## orthorhombic ordered Ta$_{0.75}$Nb$_{0.25}$Pd$_2$ in Immm
MS-B86bl results
electronic density of states near the Fermi level (within about 0.4 eV): 0.513 states/eV per atom

## cubic Hf$_3$VC$_4$ in Pm-3m, substitutional zirconium impurity at the hafnium site, 1 out of 12
DFT (LDA) results
electronic density of states near the Fermi level (within about 0.4 eV): 0.373 states/eV per atom

## trigonal NbCoP in P31m, neutral niobium vacancy, 27-atom supercell
hybrid DFT (HSE06) results
electronic density of states near the Fermi level (within about 0.4 eV): 0.440 states/eV per atom

## rhombohedral SrMgAgZn in R3m
SG4 results
electronic density of states near the Fermi level (within about 0.4 eV): 0.552 states/eV per atom

## HfNi2Si2 in I4/mmm, Bi substituting for Hf, 1 in 5
hybrid DFT (HSE06) results
electronic density of states near the Fermi level (within about 0.4 eV): 0.311 states/eV per atom

## orthorhombic TaW$_2$Sn in Ama2
vdW-DF-cx results
electronic density of states near the Fermi level (within about 0.4 eV): 0.442 states/eV per atom

## C15 NbCo$_2$, substitutional bismuth impurity at the niobium site, 1 out of 8
WC results
electronic density of states near the Fermi level (within about 0.4 eV): 1.469 states/eV per atom

## hexagonal Ba$_4$IrCuZn$_2$ in P-6m2, neutral barium vacancy (next to 3 Ir and 3 Zn), 32-atom supercell
DFT (r2SCAN) results
electronic density of states near the Fermi level (within about 0.4 eV): 0.673 states/eV per atom

## beta-Ti$_3$Au, substitutional molybdenum impurity at the gold site, dopant: Mo, 25%
hybrid DFT (HSE06) results
electronic density of states near the Fermi level (within about 0.4 eV): 0.905 states/eV per atom

## Ta2Se in P4/nmm
DFT (LDA) results
electronic density of states near the Fermi level (within about 0.4 eV): 0.602 states/eV per atom

## tetragonal ZnAl$_5$S$_8$ in I-4m2, neutral zinc-on-sulfur antisite (next to 3 Al and 1 Zn), 28-atom supercell
hybrid DFT (HSE06) results
electronic density of states near the Fermi level (within about 0.4 eV): 0.145 states/eV per atom

## monoclinic ordered Hf$_{0.75}$Zr$_{0.25}$Se$_{1.5}$Te$_{0.5}$ in P2/m
HSE06+D3(BJ) results
electronic density of states near the Fermi level (within about 0.4 eV): 0.091 states/eV per atom

## trigonal Cr$_3$HfTi$_2$N$_6$ in P3m1, neutral chromium vacancy (site 1 of 3), 48-atom supercell
hybrid DFT (HSE06) results
electronic density of states near the Fermi level (within about 0.4 eV): 0.179 states/eV per atom
spin polarisation near the Fermi level: -21.92 %
net magnetic moment of the simulation cell (spin only): 27.48 Bohr magnetons
max. atomic spin moment m$_s$: 2.579 Bohr magnetons

## rhombohedral V$_2$Mn$_3$CoSi$_2$ in R3m
DFT-PBEsol results
remark: doubtful: the average over energy may be far from the value at the Fermi level itself, and can even change the other way
electronic density of states near the Fermi level (within about 0.4 eV): 0.538 states/eV per atom

## ScZr5N6 in C2/m, O substituting for N (site 1 of 2), 1 in 18
DFT (LDA) results
electronic density of states near the Fermi level (within about 0.4 eV): 0.315 states/eV per atom

## tetragonal CrPtPd$_6$ in P4/mmm, substitutional gallium impurity at the platinum site, 1 out of 4
hybrid DFT (HSE06) results
electronic density of states near the Fermi level (within about 0.4 eV): 0.630 states/eV per atom
spin polarisation near the Fermi level: 49.86 %
max. atomic spin moment m$_s$: 3.705 Bohr magnetons

## tetragonal Y$_2$Ni$_4$CuP$_3$ in P-4m2, neutral copper vacancy, 40-atom supercell
hybrid DFT (HSE06) results
electronic density of states near the Fermi level (within about 0.4 eV): 0.316 states/eV per atom

## triclinic Y$_4$CTe$_2$ in P-1
HSE12s results
electronic density of states near the Fermi level (within about 0.4 eV): 0.514 states/eV per atom

## Ti2SiAs3 in P-4m2
DFT (r2SCAN) results
electronic density of states near the Fermi level (within about 0.4 eV): 0.311 states/eV per atom

## tetragonal RhHg$_2$ in P4/mmm, neutral rhodium vacancy, 24-atom supercell
hybrid DFT (HSE06) results
electronic density of states near the Fermi level (within about 0.4 eV): 0.299 states/eV per atom

## rhombohedral La$_4$O in R-3m, substitutional yttrium impurity at the lanthanum site (12-fold site), 1 out of 28
DFT-PBEsol results
electronic density of states near the Fermi level (within about 0.4 eV): 1.069 states/eV per atom

## Ir2Ga in P2/m, Rh substituting for Ir (next to 6 Ga and 7 Ir), 1 in 16
DFT-PBEsol results
electronic density of states near the Fermi level (within about 0.4 eV): 0.572 states/eV per atom

## famatinite Cu$_3$SbS$_4$, substitutional tellurium impurity at the copper site (site 1 of 2), 1 out of 12
DFT-PBEsol results
electronic density of states near the Fermi level (within about 0.4 eV): 0.378 states/eV per atom

## rhombohedral MnFeBr$_4$ in R-3m, neutral iron vacancy, 24-atom supercell
rVV10 results
electronic density of states near the Fermi level (within about 0.4 eV): 0.702 states/eV per atom
spin polarisation near the Fermi level: 8.35 %
net magnetic moment of the simulation cell (spin only): 33.69 Bohr magnetons
max. atomic spin moment m$_s$: 4.492 Bohr magnetons